crystal & system & method & remark & result \\
\hline
reaction Ir(Cp)* + H* → Ir* + CpH* on Al/Ir-terminated IrAl(110) & - & rev-vdW-DF2 & this method puts whole depositions too far uphill & reaction energy at infinite separation of the adsorbed species 0.84 eV \\
reaction acac* → CH3C(O)CC(CH3)O* + H* on Ru/Si-terminated CsCl-type RuSi(110) & acac: acetylacetonate & RPBE//rev-vdW-DF2 & not checked against measurements & reaction energy at infinite separation of the adsorbed species -0.27 eV \\
the reaction CH3OH* + Cl* → CH3O* + HCl* on Ru(0001) & - & rev-vdW-DF2 & not checked against measurements & reaction energy at infinite separation of the adsorbed species 1.31 eV \\
bixbyite-structure In$_{2}$O$_{3}$(111) surface hydroxylated with 3.4 bridge-bonded OH per nm² & reaction OH* + MeSO3H → O3SMe* + H2O (surface group's replacement), slab model with a 1.78 nm² lateral cell & HSE06-D3(BJ)//r2SCAN+rVV10 & not checked against measurements & E$_{rxn}$ at the most stable site found (separated products vs. separated reactants) -1.93 eV \\
2×1-reconstructed Si(100) with both atoms of each dimer terminated by one H apiece & reaction MoOF4 → MoOF3* + F* (opening one of the surface's Si-Si bonds), 1.18 nm² of surface per supercell & r2SCAN+rVV10 & not checked against measurements & reaction energy from the separated reactants to the adsorbed products -0.41 eV \\
the reaction Ir(cyclo[C(CHCH3)CHCHCHCH])* → Ir* + cyclo[C(CHCH3)CHCHCHCH]* on Ir(211) & - & rev-vdW-DF2 & this method puts whole depositions too far uphill & reaction energy at infinite separation of the adsorbed species 0.41 eV \\
cyclo[CH(O)CH$_{2}$CH$_{2}$CHCHCH]* + O* → cyclo[CCHCH(O)CH$_{2}$CH$_{2}$CH]* + OH* on W(110) & - & rev-vdW-DF2 & not checked against measurements & reaction energy at infinite separation of the adsorbed species 0.70 eV \\
H-terminated Si(001)-(2×1) apart from the reaction site, with one Sn atom in the nearest equivalent top-layer site not bonded to the reaction site & reaction Cl* + H* → HCl(g) (recombinative desorption) at the two atoms of one dimer (Si-Cl and Si-H), slab model with a 2.36 nm² lateral cell & rev-vdW-DF2//r2SCAN+rVV10 & not checked against measurements & ΔE$_{rxn}$ (separated products) 2.81 eV \\
decomposition of adsorbed CCHCHCC to adsorbed CHCHCC and adsorbed atomic carbon on Al/Co-terminated CoAl(110) & - & rev-vdW-DF2 & not checked against measurements & reaction energy at infinite separation of the adsorbed species 0.69 eV \\
Co native oxide surface model: wurtzite CoO(0001), 5.7 OH/nm², all bridging & reaction Ru(dmbd)(CO)3 → Ru(dmbd)(CO)2* + CO (Ru(dmbd)(CO)3 = tricarbonyl(2,3-dimethylbutadiene)ruthenium), 1.40 nm² of surface per supercell & rev-vdW-DF2//r2SCAN+rVV10 & not checked against measurements; this method nearly closes the oxide's gap & reaction energy from the separated reactants to the adsorbed products -0.22 eV; E(separated products) − E(separated reactants) 0.17 eV; desorption energy E$_{des}$ of the gas-phase product 0.39 eV \\
model SiOCH: methylated a-SiO$_{2}$, 2.8 Si-CH$_{3}$ nm⁻², 1.4 OH nm⁻² & reaction [C4H10O3Si]H* + Ru(EtCp)2 → [C4H10O3Si]Ru(EtCp)* + EtCpH (Ru(EtCp)2 = bis(ethylcyclopentadienyl)ruthenium) at a full inhibitor layer of butyltrihydroxysilane (bound by Si(nBu)(OH)3 → SiC4H11O3* + H*; 2.8 per nm²), less one molecule per cell,, 1.45 nm² of surface per supercell & HSE06-D3(BJ)//r2SCAN+rVV10 & not checked against measurements; one patch of a glass that a learned potential made; the slab may have a lower form & reaction energy from the separated reactants to the adsorbed products 0.64 eV \\
transfer of one bromine atom from adsorbed MoO$_{2}$(NH$_{2}$)Br$_{2}$ to the Mo/N-terminated β-Mo$_{2}$N(001) surface to leave adsorbed MoO$_{2}$(NH$_{2}$)Br & - & rev-vdW-DF2 & this method puts whole depositions too far uphill & reaction energy at infinite separation of the adsorbed species -1.36 eV \\